B substituting for Ni in amorphous Ni60Nb40 (mean over sites) was studied in RPBE on r2SCAN geometries (remark: the same calculation in r2SCAN missed its lab check; a learned potential made the glass; some hops differ from the host atom's; only 2 sites gave a value; sites were chosen for an easy hop of the host's atom), where its vacancy-assisted diffusion activation energy measured from the Ni self-diffusion value (difference of migration barriers, less the binding to the vacancy) equals 0.10 eV.